Computed values

monoclinic C8H5CrNO3 in P21/c; r2SCAN+rVV10; mean net atomic charge of N from Bader analysis: -1.24 e; mean net atomic charge of H from Bader analysis: 0.13 e; mean net atomic charge of Cr from Bader analysis: 1.19 e; mean net atomic charge of C from Bader analysis: 0.39 e; mean net atomic charge of O from Bader analysis: -1.22 e
rhombohedral InAg16Sr2 in R3m; r²SCAN; mean net atomic charge of Sr from Bader analysis: 1.44 e; mean net atomic charge of Ag from Bader analysis: -0.20 e; mean net atomic charge of In from Bader analysis: 0.33 e
YCuF5 in C2/c; r2SCAN+U; mean net atomic charge of Y from Bader analysis: 2.42 e; mean net atomic charge of Cu from Bader analysis: 1.48 e; mean net atomic charge of F from Bader analysis: -0.78 e
monoclinic Ni2BaS4 in P21/m; r²SCAN; mean net atomic charge of Ba from Bader analysis: 1.50 e; mean net atomic charge of Ni from Bader analysis: 0.53 e; mean net atomic charge of S from Bader analysis: -0.64 e
tetragonal GaScY2N in P4/mmm; r²SCAN; mean net atomic charge of Y from Bader analysis: 1.52 e; mean net atomic charge of Sc from Bader analysis: 1.41 e; mean net atomic charge of Ga from Bader analysis: -2.37 e; mean net atomic charge of N from Bader analysis: -2.10 e
Tl2PbZrS4 in C2/c; r2SCAN+rVV10; mean net atomic charge of Tl from Bader analysis: 0.61 e; mean net atomic charge of Pb from Bader analysis: 1.08 e; mean net atomic charge of Zr from Bader analysis: 2.18 e; mean net atomic charge of S from Bader analysis: -1.12 e
orthorhombic MnSeO4 in Cmcm; r2SCAN+U; mean net atomic charge of Mn from Bader analysis: 1.63 e; mean net atomic charge of Se from Bader analysis: 2.99 e; mean net atomic charge of O from Bader analysis: -1.16 e
orthorhombic Al4NiMn3 in Pmmm; r²SCAN; mean net atomic charge of Mn from Bader analysis: -0.74 e; mean net atomic charge of Ni from Bader analysis: -1.56 e; mean net atomic charge of Al from Bader analysis: 0.94 e
monoclinic BiKCs2Cl6 in P21/c; r2SCAN+rVV10; mean net atomic charge of Cs from Bader analysis: 0.88 e; mean net atomic charge of K from Bader analysis: 0.85 e; mean net atomic charge of Bi from Bader analysis: 1.77 e; mean net atomic charge of Cl from Bader analysis: -0.73 e
monoclinic CoHoB5O10 in P21/c; r2SCAN+U; mean net atomic charge of Ho from Bader analysis: 2.31 e; mean net atomic charge of Co from Bader analysis: 1.46 e; mean net atomic charge of B from Bader analysis: 2.43 e; mean net atomic charge of O from Bader analysis: -1.59 e
double perovskite ReCrCa2O6; r2SCAN+U; mean net atomic charge of Ca from Bader analysis: 1.60 e; mean net atomic charge of Cr from Bader analysis: 1.89 e; mean net atomic charge of Re from Bader analysis: 2.53 e; mean net atomic charge of O from Bader analysis: -1.27 e
Pd4Si in Fdd2; r²SCAN; mean net atomic charge of Pd from Bader analysis: -0.32 e; mean net atomic charge of Si from Bader analysis: 1.27 e
triclinic C32H34N4O2 in P-1; r2SCAN+rVV10; mean net atomic charge of C from Bader analysis: 0.04 e; mean net atomic charge of H from Bader analysis: 0.04 e; mean net atomic charge of O from Bader analysis: -0.55 e; mean net atomic charge of N from Bader analysis: -0.44 e
cubic DyPo in Fm-3m; r2SCAN+rVV10; mean net atomic charge of Dy from Bader analysis: 1.47 e; mean net atomic charge of Po from Bader analysis: -1.47 e
tetragonal Cu2YBa2TlO7 in P4/mmm; r2SCAN+U; mean net atomic charge of Tl from Bader analysis: 1.37 e; mean net atomic charge of Ba from Bader analysis: 1.56 e; mean net atomic charge of Y from Bader analysis: 2.24 e; mean net atomic charge of Cu from Bader analysis: 1.09 e; mean net atomic charge of O from Bader analysis: -1.27 e
orthorhombic Ag6Mg5Ca in Immm; r²SCAN; mean net atomic charge of Ca from Bader analysis: 1.34 e; mean net atomic charge of Mg from Bader analysis: 1.52 e; mean net atomic charge of Ag from Bader analysis: -1.49 e